Task: estimate the GGA-PBEsol result for TaFeNi2 (I4/mmm).
Answer: DOS near EF (about ±0.2 eV) 0.792 states/eV per atom, Fermi-surface average of vF 2.699 10⁵ m/s, spin polarization P close to the Fermi level -58.19 %, largest single-site spin moment (m_max) 1.627 Bohr magnetons and relative energy vs. the Amm2 polymorph 17.32 meV/atom

Task: estimate the AM05 result for La3Li2Sn2 (Immm, No. 71) ((001) plane strained biaxially by +2.4%, remaining dimensions unchanged).
Answer: DOS near EF (about ±0.2 eV) 1.005 states/eV per atom